DFT results

formula	space group	theory	result
BaCd$_2$SbAs	P3m1	r2SCAN+rVV10	N(E$_F$) including spin-orbit coupling 0.005 per eV per atom
FePt$_3$Zn intermetallic	C2/c	DFT-r2SCAN	worst-axis ρ$_{0λ}$ 17.4 ×10⁻¹⁶ Ω m²; transport spin polarization P$_t$ 53 %
potassium chromium titanium telluride K$_2$Cr$_2$TiTe$_6$	C2/m	r2SCAN+rVV10	Cr 3d projected DOS at the Fermi level (states/eV per Cr atom) 0.031; Ti 3d projected DOS at the Fermi level (states/eV per Ti atom) 0.67; Te 5s projected DOS at the Fermi level (states/eV per Te atom) 0.001; Te 5p projected DOS at the Fermi level (states/eV per Te atom) 0.015
Ac$_6$CmO$_{12}$	R$\bar{3}$	DFT-r2SCAN	site-projected magnetic moment of curium 4.73 μ_B
LiAgPuCl6	P-31c	r2SCAN+U	ΔH$_f$ -1.74 eV/atom
Ba$_4$PdTeI$_2$	P2/m	r2SCAN+rVV10	spin contribution to the total magnetic moment with SOC 1.65 μB per formula unit
FeAgGa	P4/nmm	DFT-r2SCAN	electronic density of states at the Fermi level N(E$_F$) 0.28 per eV per atom
protactinium plutonium vanadium oxide PaPuVO$_6$	P$\bar{3}$1c	DFT-r2SCAN	electron DOS mass m$_{de}$ 2.8 m0; effective density of states in the conduction band at 300 K 1.2e+20 per cm³; energy distance to the next-lowest conduction band with the same spin orientation 0.00 eV; separation between the spin-up and spin-down conduction band minima 1.20 eV; hole effective mass m$_p$* 6.6 m0; density-of-states mass m$_d$* for holes 9.7 m0
LaSc(AsO$_4$)$_2$	P$\bar{3}$m1	DFT-r2SCAN	mean atoms-in-molecules (AIM) charge on La 2.29 e; mean atoms-in-molecules (AIM) charge on Sc 2.21 e; mean atoms-in-molecules (AIM) charge on As 2.88 e; mean atoms-in-molecules (AIM) charge on O -1.28 e
Ba$_2$Ca$_2$Sb$_2$S	I4/mmm	r2SCAN+rVV10	occupation n_5p per Ba atom 6.0; barycentre of the filled part of the Ba 5p band referenced to the valence band edge E$_v$ -13.60 eV; occupation n_5s per Sb atom 1.8; barycentre of the filled part of the Sb 5s band referenced to the valence band edge E$_v$ -7.88 eV; occupation n_5p per Sb atom 4.9; barycentre of the filled part of the Sb 5p band referenced to the valence band edge E$_v$ -1.02 eV
potassium copper americium sulfide K$_2$Cu$_4$Am$_4$S$_9$	C2/m	DFT-r2SCAN	mean atoms-in-molecules (AIM) charge on K 0.83 e; mean atoms-in-molecules (AIM) charge on Cu 0.48 e; mean atoms-in-molecules (AIM) charge on Am 1.66 e; mean atoms-in-molecules (AIM) charge on S -1.14 e
calcium iron oxide Ca$_2$Fe$_2$O$_5$	Ima2	r2SCAN+U shifted to the HSE06 gap	absorption threshold for vertical transitions at α = 1 μm⁻¹ 3.60 eV; calculated absorption onset energy minus bandgap 0.38 eV; absorption threshold for vertical transitions at α = 10 μm⁻¹ 4.41 eV; optical absorption coefficient for vertical transitions at a wavelength of 589 nm 0.00 per μm; theoretical maximum power conversion efficiency of a 0.5 μm thick solar cell from direct absorption 1.1 %
yttrium aluminum nitride Y$_4$AlN$_3$	P6$_3$/mmc	DFT-r2SCAN	electronic density of states at the Fermi level N(E$_F$) 0.25 per eV per atom
barium nickel protactinium oxide Ba$_2$NiPaO$_6$	Fm$\bar{3}$m	r2SCAN+U	magnetic moment 0.10 μ_B/atom
BiGeTeO$_6$	P$\bar{3}$1c	DFT-r2SCAN	shear modulus G 59.8 GPa; Young's modulus 158 GPa; ν 0.32; mass per unit volume 7.07 g cm⁻³; incompressibility K 139 GPa; universal anisotropy index A^U 0.67
C14H11CdClN4S	P-1, #2	r2SCAN+rVV10 shifted to the HSE06 gap	n(0) 1.93; ε$_{inf}$ 3.73; index of refraction at 589 nm 2.07; long-wavelength birefringence 0.593; optical birefringence at 589 nm 0.809; absorption threshold for vertical transitions at α = 1 μm⁻¹ 3.02 eV
Sc$_2$Cu$_2$In intermetallic	P4$_2$/mnm	DFT-r2SCAN	calculated E$_{gap}$ 0.00 eV
HfTa2Nb3	P4/mmm	DFT-r2SCAN	electronic density of states at the Fermi level N(E$_F$) 1.60 per eV per atom
ordered In$_{1.75}$Ga$_{0.25}$Bi	C2/m	r2SCAN+rVV10	mean atoms-in-molecules (AIM) charge on In 0.21 e; mean atoms-in-molecules (AIM) charge on Ga -0.07 e; mean atoms-in-molecules (AIM) charge on Bi -0.36 e
lanthanum copper silicide LaCuSi$_3$	I4mm	DFT-r2SCAN	absolute value of the nuclear quadrupole coupling constant of copper 3.95 MHz; position of the highest-frequency peak in the copper NQR spectrum 1.97 MHz
Fe$_2$MnAl intermetallic	F$\bar{4}$3m	DFT-r2SCAN	average volume of iron atoms by Bader partitioning 13.9 Å³; average volume of manganese atoms by Bader partitioning 13.7 Å³; average volume of aluminum atoms by Bader partitioning 8.8 Å³
Tl2LaCeS4	P2/m	r2SCAN+rVV10	calculated direct band gap 0.85 eV; calculated band gap with SOC 0.75 eV
strontium ytterbium fluoride SrYbF$_5$	C2/c	DFT-r2SCAN	μ$_{0M}$ 0.13 T
Nb$_2$Co$_3$Zn intermetallic	P6$_3$/mmc	DFT-r2SCAN	absolute value of the nuclear quadrupole coupling constant of cobalt 14.6 MHz; position of the highest-frequency peak in the cobalt NQR spectrum 3.03 MHz; principal component of the electric field gradient at the zinc site -2.31 ×10²¹ V/m²; asymmetry parameter η of the Zn EFG tensor 0.00; absolute value of the nuclear quadrupole coupling constant of zinc 6.81 MHz; position of the highest-frequency peak in the zinc NQR spectrum 2.04 MHz